| formula | space group | case | method | U_cRPA (frontier d bands) [eV] | on-site exchange interaction J of the frontier d bands in the constrained random-phase approximation [eV] | frontier d-band interaction-to-bandwidth ratio U/W (cRPA) | interionic electron-transfer cost normalised to the hopping-induced spread of the orbitals |
|---|---|---|---|---|---|---|---|
| rhombohedral NiHf(BO3)2 | R-3, no. 148 | bands: r2scan | constrained RPA (on r2SCAN's bands without spin) | 4.5 | 0.61 | 10.06 | 13.20 |